* Cd3SSeTe [Cc, monoclinic], (010)-oriented surface, 3.8 Å thick film: GGA-PBEsol electron affinity 3.73 eV
* LaTiO3 [C2/m], (001) surface, 11.7 Å film: GGA-PBEsol electron affinity 2.52 eV
* SrMn2F6 [C2/m, monoclinic], (010)-oriented surface, 4.1 Å thick film: HSEsol (remark: not the ground state) electron affinity 2.13 eV
* baryte (barium sulphate), (001)-oriented surface, 10.7 Å thick film: vdW-DF3-opt2 electron affinity 1.85 eV